DFT results

silver rhenium chloride (Ag3ReCl8) (space group #21) | r²SCAN+rVV10 | electrons per atom (filled shells, Ag 4d) 9.8 | band centre from the Fermi level (filled shells, Ag 4d) -2.58 eV | electrons per atom (filled shells, Re 5d) 4.9 | band centre from the Fermi level (filled shells, Re 5d) -3.63 eV | electrons per atom (filled shells, Cl 3p) 5.4 | band centre from the Fermi level (filled shells, Cl 3p) -3.30 eV
zirconium tin germanide (Zr5SnGe2) (space group #140) | r²SCAN | electrons per atom (filled shells, Zr 4d) 3.1 | band centre from the Fermi level (filled shells, Zr 4d) -1.55 eV | electrons per atom (filled shells, Sn 5s) 1.3 | band centre from the Fermi level (filled shells, Sn 5s) -7.88 eV | electrons per atom (filled shells, Sn 5p) 3.1 | band centre from the Fermi level (filled shells, Sn 5p) -2.51 eV
GeMg2Ru5Si2 (space group #127) | r²SCAN | electrons per atom (filled shells, Ru 4d) 7.6 | band centre from the Fermi level (filled shells, Ru 4d) -2.34 eV | electrons per atom (filled shells, Ge 4s) 1.3 | band centre from the Fermi level (filled shells, Ge 4s) -9.59 eV | electrons per atom (filled shells, Ge 4p) 2.8 | band centre from the Fermi level (filled shells, Ge 4p) -4.00 eV
C2H10F4MoN2O2 (space group #2) | r²SCAN+U+rVV10 | electrons per atom (filled shells, N 2p) 4.0 | band centre from the valence band top (filled shells, N 2p) -5.98 eV | electrons per atom (filled shells, H 1s) 0.5 | band centre from the valence band top (filled shells, H 1s) -5.07 eV | electrons per atom (filled shells, Mo 4d) 3.2 | band centre from the valence band top (filled shells, Mo 4d) -3.52 eV
bismuth magnesium sulfide (Bi2MgS4) (space group #227) | r²SCAN+rVV10 | electrons per atom (filled shells, Bi 6s) 2.0 | band centre from the valence band top (filled shells, Bi 6s) -9.70 eV | electrons per atom (filled shells, Bi 6p) 2.1 | electrons per atom (filled shells, S 3p) 4.9 | band centre from the valence band top (filled shells, S 3p) -2.21 eV
cobalt rhodium zinc germanide (CoRh4Zn2Ge) (space group #123) | r²SCAN | electrons per atom (filled shells, Ge 4s) 1.4 | band centre from the Fermi level (filled shells, Ge 4s) -9.95 eV | electrons per atom (filled shells, Ge 4p) 2.9 | band centre from the Fermi level (filled shells, Ge 4p) -4.81 eV
MnTi3Sn2(PO4)6 (space group R3) | r²SCAN+U | electrons per atom (filled shells, Sn 5p) 0.9 | band centre from the valence band top (filled shells, Sn 5p) -4.00 eV | electrons per atom (filled shells, P 3p) 1.0 | band centre from the valence band top (filled shells, P 3p) -6.46 eV | electrons per atom (filled shells, O 2p) 5.0 | band centre from the valence band top (filled shells, O 2p) -4.25 eV
neptunium iridium phosphide (NpIr5P2) (space group #71) | r²SCAN | electrons per atom (filled shells, P 3p) 3.3 | band centre from the Fermi level (filled shells, P 3p) -6.35 eV
barium strontium magnesium antimonide (BaSrMgSb2) (space group #36) | r²SCAN+rVV10 | electrons per atom (filled shells, Ba 5p) 6.0 | band centre from the valence band top (filled shells, Ba 5p) -13.65 eV | electrons per atom (filled shells, Sb 5s) 1.8 | band centre from the valence band top (filled shells, Sb 5s) -8.42 eV | electrons per atom (filled shells, Sb 5p) 4.9 | band centre from the valence band top (filled shells, Sb 5p) -1.49 eV
GeLaOPt (space group #129) | r²SCAN | electrons per atom (filled shells, La 5d) 1.4 | band centre from the Fermi level (filled shells, La 5d) -4.30 eV | electrons per atom (filled shells, La 4f) 0.2 | band centre from the Fermi level (filled shells, La 4f) -3.51 eV | electrons per atom (filled shells, Pt 5d) 9.0 | band centre from the Fermi level (filled shells, Pt 5d) -3.98 eV
titanium tungsten arsenide (TiWAs4) (space group #8) | r²SCAN | electrons per atom (filled shells, As 4p) 3.5 | band centre from the Fermi level (filled shells, As 4p) -3.73 eV
BrClLa4N2 (space group #187) | r²SCAN | electrons per atom (filled shells, La 5d) 1.8 | band centre from the Fermi level (filled shells, La 5d) -2.49 eV | electrons per atom (filled shells, La 4f) 0.2 | band centre from the Fermi level (filled shells, La 4f) -2.50 eV | electrons per atom (filled shells, N 2p) 3.9 | band centre from the Fermi level (filled shells, N 2p) -3.46 eV
titanium tin carbide (Ti6Sn2C) (space group #164) | r²SCAN | electrons per atom (filled shells, Ti 3d) 2.9 | band centre from the Fermi level (filled shells, Ti 3d) -1.65 eV | electrons per atom (filled shells, Sn 5s) 1.4 | band centre from the Fermi level (filled shells, Sn 5s) -8.38 eV | electrons per atom (filled shells, Sn 5p) 3.3 | band centre from the Fermi level (filled shells, Sn 5p) -3.11 eV
intermetallic La3YAg4 (space group #123) | r²SCAN | electrons per atom (filled shells, Ag 4d) 9.7 | band centre from the Fermi level (filled shells, Ag 4d) -5.09 eV
silver mercury tin telluride (Ag2HgSnTe4) (space group #121) | r²SCAN+rVV10 | electrons per atom (filled shells, Sn 5p) 2.2 | electrons per atom (filled shells, Te 5s) 1.8 | band centre from the Fermi level (filled shells, Te 5s) -11.48 eV | electrons per atom (filled shells, Te 5p) 4.6 | band centre from the Fermi level (filled shells, Te 5p) -2.76 eV
NSiY3 (space group #63) | r²SCAN | electrons per atom (filled shells, Y 4d) 1.9 | band centre from the Fermi level (filled shells, Y 4d) -2.18 eV | electrons per atom (filled shells, Si 3p) 3.1 | band centre from the Fermi level (filled shells, Si 3p) -2.17 eV | electrons per atom (filled shells, N 2p) 4.1 | band centre from the Fermi level (filled shells, N 2p) -3.55 eV
cubic scandium dodecaboride | r²SCAN | electrons per atom (filled shells, Sc 3d) 1.6 | band centre from the Fermi level (filled shells, Sc 3d) -3.49 eV | electrons per atom (filled shells, B 2p) 2.4 | band centre from the Fermi level (filled shells, B 2p) -5.30 eV
sodium lithium copper bromide (Na2LiCuBr5) (space group #36) | r²SCAN+U+rVV10 | electrons per atom (filled shells, Cu 3d) 9.5 | band centre from the valence band top (filled shells, Cu 3d) -3.35 eV | electrons per atom (filled shells, Br 4p) 5.6 | band centre from the valence band top (filled shells, Br 4p) -1.78 eV
PbGe5Br12 (space group C2/m) | r²SCAN+rVV10 | electrons per atom (filled shells, Br 4p) 5.3 | band centre from the valence band top (filled shells, Br 4p) -2.28 eV
intermetallic Ta5V5Ga6 (space group #6) | r²SCAN | electrons per atom (filled shells, Ga 4p) 2.5 | band centre from the Fermi level (filled shells, Ga 4p) -2.98 eV
rubidium cadmium gallium oxide (RbCd2GaO4) (space group #121) | r²SCAN | electrons per atom (filled shells, Ga 4p) 0.8 | band centre from the valence band top (filled shells, Ga 4p) -2.73 eV | electrons per atom (filled shells, O 2p) 5.2 | band centre from the valence band top (filled shells, O 2p) -1.59 eV
rubidium fluoride (RbF2) (space group #139) | r²SCAN | electrons per atom (filled shells, Rb 4p) 6.0 | band centre from the valence band top (filled shells, Rb 4p) -6.51 eV | electrons per atom (filled shells, F 2p) 5.4 | band centre from the valence band top (filled shells, F 2p) -0.92 eV
intermetallic FePtAu2 (space group #99) | r²SCAN | electrons per atom (filled shells, Fe 3d) 6.5 | band centre from the Fermi level (filled shells, Fe 3d) -3.41 eV | electrons per atom (filled shells, Pt 5d) 9.1 | band centre from the Fermi level (filled shells, Pt 5d) -3.35 eV | electrons per atom (filled shells, Au 5d) 9.7 | band centre from the Fermi level (filled shells, Au 5d) -4.57 eV
intermetallic Rb3KMg2Sn2 (space group #6) | r²SCAN | electrons per atom (filled shells, Sn 5p) 4.1 | band centre from the valence band top (filled shells, Sn 5p) -0.82 eV
intermetallic Ti2CuAl (space group #123) | r²SCAN | electrons per atom (filled shells, Ti 3d) 3.0 | band centre from the Fermi level (filled shells, Ti 3d) -1.58 eV | electrons per atom (filled shells, Cu 3d) 9.6 | band centre from the Fermi level (filled shells, Cu 3d) -3.38 eV | electrons per atom (filled shells, Al 3p) 2.5 | band centre from the Fermi level (filled shells, Al 3p) -3.09 eV
thallium calcium tin oxide (Tl2CaSnO6) (space group #146) | r²SCAN | electrons per atom (filled shells, Sn 5p) 0.9 | band centre from the valence band top (filled shells, Sn 5p) -3.12 eV | electrons per atom (filled shells, O 2p) 5.0 | band centre from the valence band top (filled shells, O 2p) -1.68 eV
Mg4PdAg (space group P4/mmm) | r²SCAN | electrons per atom (filled shells, Pd 4d) 9.7 | band centre from the Fermi level (filled shells, Pd 4d) -3.18 eV | electrons per atom (filled shells, Ag 4d) 9.9 | band centre from the Fermi level (filled shells, Ag 4d) -5.45 eV
Li2S2SeSi (space group #36) | r²SCAN | electrons per atom (filled shells, Si 3p) 2.2 | electrons per atom (filled shells, Se 4p) 4.6 | band centre from the valence band top (filled shells, Se 4p) -2.06 eV | electrons per atom (filled shells, S 3p) 5.0 | band centre from the valence band top (filled shells, S 3p) -1.57 eV
calcium manganese sulfide (Ca2MnS3) (space group #62) | r²SCAN | electrons per atom (filled shells, Mn 3d) 5.4 | band centre from the valence band top (filled shells, Mn 3d) -2.36 eV | electrons per atom (filled shells, S 3p) 5.3 | band centre from the valence band top (filled shells, S 3p) -2.42 eV
lanthanum magnesium iridium silicide (La2MgIr3Si4) (space group #115) | r²SCAN | electrons per atom (filled shells, La 5d) 2.3 | band centre from the Fermi level (filled shells, La 5d) -2.75 eV | electrons per atom (filled shells, La 4f) 0.2 | band centre from the Fermi level (filled shells, La 4f) -2.00 eV | electrons per atom (filled shells, Ir 5d) 8.1 | band centre from the Fermi level (filled shells, Ir 5d) -2.97 eV
intermetallic LaNiIn (space group #62) | r²SCAN | electrons per atom (filled shells, In 5s) 1.1 | band centre from the Fermi level (filled shells, In 5s) -5.96 eV | electrons per atom (filled shells, In 5p) 2.2 | band centre from the Fermi level (filled shells, In 5p) -2.40 eV
TlSmMo2O8 (space group Pbcn) | r²SCAN | electrons per atom (filled shells, Tl 6s) 1.9 | band centre from the valence band top (filled shells, Tl 6s) -1.95 eV | electrons per atom (filled shells, Tl 6p) 0.4 | band centre from the valence band top (filled shells, Tl 6p) -2.78 eV | electrons per atom (filled shells, Sm 5d) 1.1 | band centre from the valence band top (filled shells, Sm 5d) -3.17 eV